First-principles data

At the r2SCAN level, Al incorporated on the Si sublattice adjacent to Sn incorporated on the Si sublattice in alpha-quartz SiO2 in P3_221, #154 (spin magnetic moments of 1 and 0 μB in charge states 0 and -1, respectively) (remark: the pair isn't bound at some charges; such energies were too low in their lab check) shows a vertical emission energy if radiative (electron capture at charge 0) of 4.81 eV and a vertical photoionization energy (hole release from charge 0) of 1.80 eV.